RhSi [Pnma, no. 62], Cl bound to the Si vacancy, Cl with 6 Rh and 2 Si neighbors, incl. vacancy formation, μ_Cl from HCl with H₂ released, μ_Si from pure Si by RPBE on rescaled r2SCAN geometries (remark: not checked against measurements) → solution energy without ZPE correction 4.20 eV, dissolution energy with r2SCAN zero-point correction 4.20 eV
a 2-atom Ta cluster on β-Si3N4(10-10) with 4.5 NH2 and 4.5 NH per nm², lowest form found, unreacted with the surface by r2SCAN+rVV10 (remark: this method missed its lab check; may include a change of the surface itself; rests on an intact structure that is metastable against reacting with the surface) → energy gain per atom on clustering of isolated adatoms (positive if clustering is favourable) 1.55 eV, energy cost of splitting off one atom as an isolated adatom 3.10 eV, energy per metal atom referenced to the bulk phase of the metal 4.84 eV, Eb/n relative to isolated gas-phase atoms (positive = bound) 3.46 eV
Si(100)-(2×1):Br with one Br per dimer Si atom, one impact of a neutral 75 eV Ar atom, impinging along the normal, aimed 0.1 Å from the highest Si, with the line 0.77 Å from an Br atom 2.1 Å over the top and 0.10 Å from an Si atom in the top level, surface at 0 K, depths below the host's highest atom (above it negative) by r2SCAN molecular dynamics (remark: the total energy wasn't well conserved; one trajectory, not a mean) → ΔE_pot at 19.6 fs 22.80 eV, ΔE_pot at 24.7 fs 6.57 eV, ΔE_pot at 66.2 fs 23.09 eV, ΔE_pot at 154 fs 35.17 eV, ΔE_pot at 212.4 fs 38.80 eV, ΔE_pot at 293.4 fs 33.12 eV
diamond (C), (Mg_C–Ge_C) defect complex, net spin moment: 1 μB for charge +1, 0 μB for charge 0 by HISS (remark: it has rearranged away from the named sites; other motions may carry the capture; such barriers missed their lab check, and real ones can be far lower) → Marcus barrier height for hole trapping at the defect with charge 0 0.16 eV
acetic acid-induced Ga–N scission in Ga(OH)₂(H₂O)-NHGa(OH)₂(H₂O) (a cluster mimicking GaN) in aqueous medium, 3 additional explicit waters, etchant concentration 1 mol/L, via initial coordination of the entering group to the metal by PBE0-D3(BJ)/SMD//B3LYP-D4 (remark: this method missed its lab check; the metal has fewer neighbors than in many solids, so may react far more easily than its film; the metal may hold too few waters; ωB97M-V's barriers on metals are below measured ones; forms with a further bridge, which can be much lower, were left out) → Δ‡G at 25 °C (greatest increase from the reactants or any preceding local minimum) 52.5 kJ mol⁻¹, log10(k_Eyring/s⁻¹) per bond at 25 °C with 1 mol/L etchant 3.6
Pt [Fm-3m, no. 225], In_Pt at the 60° 1/2⟨110⟩ dislocation, dislocation with b = 1/2⟨110⟩ lying along ⟨110⟩ in the (111) slip plane, defect–image distance 8.3 Å along the line by PBEsol (remark: the same calculation in r2SCAN missed its lab check in other metals) → binding energy to the dislocation (positive = attractive) 0.43 eV
reduced-density amorphous InGaZnO₄ (ρ = 4.75 g cm⁻³), O atom (bonded to 1 In and 2 Zn; 3.52 Å from the defect) at an O vacancy holding two H (charge 0; as two H on metals; the missing O was bonded to 2 In, 1 Ga and 1 Zn; nearest metals In at 2.0 Å, Ga at 2.3 Å, Zn at 2.6 Å, In at 2.6 Å and Zn at 3.5 Å) by HSE06 on r2SCAN geometries (remark: such values missed their lab check; a learned potential made the glass; includes a lasting rearrangement of the glass) → ¹⁷O quadrupole coupling constant (C_Q) 6.24 MHz
Ir [Fm-3m, no. 225], [1-10] step on the (110) surface, no reconstruction, monolayer-high, from the (7 7 -1) vicinal surface with 13.4 Å wide terraces by LDA on rescaled PBEsol geometries (remark: the same calculation in r2SCAN+rVV10 missed its lab check; not converged with the slab's thickness or the k-mesh; the unreconstructed terrace may be unstable against steps) → step formation energy E_step per unit cell along the step -121 meV, ledge energy per unit length -44.7 meV/Å